Computed values

- AgMg(110)/rock salt-type NaF(001): r2SCAN+rVV10 (remark: this method failed a lab check: a work of adhesion's change between two substrates) work of separation (WoS) 0.37 J m-2, adhesion work (no more than twice the surface energy of the metal) 0.37 J m-2, contact angle 132 degrees
- Tl(0001)/TiAl-terminated antiperovskite-type Ti3AlN(111): r2SCAN+rVV10 work of separation (WoS) 2.01 J m-2, adhesion work (no more than twice the surface energy of the metal) 0.94 J m-2, contact angle 0 degrees, interface spacing 2.42 Å
- Ti5Si3(0001)/AgCu2PS4(010): r2SCAN+rVV10 (remark: this method failed a lab check: work of separation) work of interfacial separation 3.08 J m-2
- Pnma PtSi(100) on R-3m Bi4Te3(10-11): r2SCAN+rVV10 (remark: this method failed a lab check: work of separation) work of interfacial separation 1.22 J m-2
- InP(110)/AlInAs2(112) [zincblende (110)], coincidence cell 2: r2SCAN+rVV10 work of separation (WoS) 1.70 J m-2, distance between the closest film and substrate atoms 2.38 Å, dipole at the interface 0.02 eV
- P63mc CdS(11-20) on P-3m1 SrMg2N2(10-11): r2SCAN+rVV10 work of interfacial separation 0.65 J m-2, shortest nearest-neighbor distance across the interface 2.20 Å, interfacial dipole energy 1.58 eV
- Rh(111)/olivine-type BeAl2O4(101): r2SCAN+rVV10 (remark: this method failed a lab check: a work of adhesion's change between two substrates) work of separation (WoS) 1.39 J m-2, adhesion work (no more than twice the surface energy of the metal) 1.39 J m-2, contact angle 119 degrees
- Pm-3m RuAl(110) on Fm-3m CoSi2(110): r2SCAN+rVV10 work of interfacial separation 4.51 J m-2, shortest nearest-neighbor distance across the interface 2.40 Å, work function difference (RuAl minus CoSi2) -0.23 eV
- Pnma PdGe(011) on I4/mmm Pt2Si(101): r2SCAN+rVV10 work of interfacial separation 2.02 J m-2, shortest nearest-neighbor distance across the interface 2.52 Å, work function difference (PdGe minus Pt2Si) -0.33 eV
- CrB(111)/GaP(110): r2SCAN+rVV10 (remark: this method failed a lab check: work of separation) work of interfacial separation 1.95 J m-2
- Si(100)/SrN2O6(100): r2SCAN+rVV10 work of interfacial separation 0.70 J m-2, shortest nearest-neighbor distance across the interface 1.88 Å, interfacial dipole energy 0.51 eV
- F-43m GaSb(100) on I-42m Cu2ZnSiTe4(001): r2SCAN+rVV10 work of interfacial separation 1.15 J m-2, shortest nearest-neighbor distance across the interface 2.50 Å, interfacial dipole energy 0.47 eV